Calculated properties

| Compound | Theory | Remark | Migration energy of the substitutional hafnium–ruthenium vacancy complex along [4-510] [eV] | Hf interstitial(cy) migration barrier along [4-510] [eV] |
|---|---|---|---|---|
| Hf diffusion along the Σ7 (21-30)[0001] symmetric tilt grain boundary in hcp Ru | RPBE | the same calculation in r2SCAN missed its lab check | 3.54 | 4.38 |